{"formula": "Au2Ag3", "sg": "No. 71", "xc": "r²SCAN+rVV10", "remark": "doubtful: it includes the strain energy of another functional's geometry", "ΔE_f [eV atom⁻¹]": -0.07}
{"formula": "Mn8Ga3Ge", "sg": "No. 38", "xc": "SevenNet-l3i5 (machine-learned potential)", "ΔE_f [eV atom⁻¹]": -0.05}
{"formula": "Pd4Au5", "sg": "No. 71", "xc": "DFT-PBEsol", "ΔE_f [eV atom⁻¹]": -0.08}
{"formula": "Hf2GeN", "sg": "No. 194", "xc": "PET-MAD-S 1.6 (machine-learned potential)", "ΔE_f [eV atom⁻¹]": -1.25}
{"formula": "SrPd2In", "sg": "P63/mmc", "xc": "optB88-vdW", "remark": "doubtful: it includes the strain energy of another functional's geometry", "ΔE_f [eV atom⁻¹]": -0.69}
{"formula": "TiSiO4", "sg": "No. 216", "xc": "SevenNet-0 (machine-learned potential)", "ΔE_f [eV atom⁻¹]": -2.96}
{"formula": "CuPtF6", "sg": "R-3", "xc": "SevenNet-l3i5 (machine-learned potential)", "ΔE_f [eV atom⁻¹]": -1.44}
{"formula": "AuCoS2", "sg": "No. 194", "xc": "r²SCAN+rVV10", "remark": "doubtful: it includes the strain energy of another functional's geometry", "ΔE_f [eV atom⁻¹]": -0.50}
{"formula": "Li2MgSnS4", "sg": "No. 7", "xc": "SevenNet-0 (machine-learned potential)", "ΔE_f [eV atom⁻¹]": -1.05}
{"formula": "Cd2Hg3Te5", "sg": "No. 44", "xc": "BEEF-vdW", "remark": "doubtful: it includes the strain energy of another functional's geometry", "ΔE_f [eV atom⁻¹]": -0.18}
{"formula": "CdHg4Se5", "sg": "I-4", "xc": "BEEF-vdW", "ΔE_f [eV atom⁻¹]": -0.19}
{"formula": "eta-carbide-type Ti4Cu2O", "xc": "MACE-MPA-0 (machine-learned potential)", "ΔE_f [eV atom⁻¹]": -0.88}
{"formula": "Ni4Cu2Ag2InSn3", "sg": "No. 44", "xc": "DFT (r2SCAN)", "ΔE_f [eV atom⁻¹]": 0.01}
{"formula": "Pd2AuAgSn4", "sg": "No. 164", "xc": "DFT (r2SCAN)", "ΔE_f [eV atom⁻¹]": -0.27}
{"formula": "NdAl2Ge2", "sg": "No. 164", "xc": "TM", "remark": "doubtful: it includes the strain energy of another functional's geometry", "ΔE_f [eV atom⁻¹]": -0.48}
{"formula": "Sc6Pb2S", "sg": "No. 164", "xc": "DFT (r2SCAN)", "ΔE_f [eV atom⁻¹]": -0.73}
{"formula": "SrMoF6", "sg": "No. 87", "xc": "BEEF-vdW", "remark": "doubtful: it includes the strain energy of another functional's geometry", "ΔE_f [eV atom⁻¹]": -3.12}
{"formula": "SnPb7S2Se2Te4", "sg": "No. 107", "xc": "rMS-RPBEl", "remark": "doubtful: it includes the strain energy of another functional's geometry", "ΔE_f [eV atom⁻¹]": -0.35}
{"formula": "TiPt4Au4", "sg": "No. 8", "xc": "r²SCAN+SOC", "remark": "doubtful: it includes the strain energy of another functional's geometry", "ΔE_f [eV atom⁻¹]": -0.31}
{"formula": "Cd4Sn2SeS7", "sg": "No. 6", "xc": "DFT-PBEsol", "ΔE_f [eV atom⁻¹]": -0.49}
{"formula": "YCu2Zn", "sg": "No. 62", "xc": "DFT-PBEsol", "ΔE_f [eV atom⁻¹]": -0.28}
{"formula": "CsAsS3", "sg": "No. 71", "xc": "DFT-PBEsol", "ΔE_f [eV atom⁻¹]": -0.50}
{"formula": "GeCr2VSe4S2", "sg": "No. 1", "xc": "DFT-PBEsol", "ΔE_f [eV atom⁻¹]": -0.50}
{"formula": "CuGaSe2", "sg": "No. 121", "xc": "DFT (r2SCAN)", "ΔE_f [eV atom⁻¹]": -0.45, "lab value": "CuGaSe2 (I-42d): formation enthalpy = -316.6 kJ/mol"}